First-principles data

According to r²SCAN+rVV10, the reaction AsH3(g) → AsH2* + H* (dissociative adsorption) at the two atoms of one dimer (bare As and bare As) on clean GaAs(001) β2(2×4) (top-layer dimer, 2.55 nm² cell) has a length of the new As-As bond in the product of 2.56 Å and a length of the new H-As bond in the product of 1.51 Å.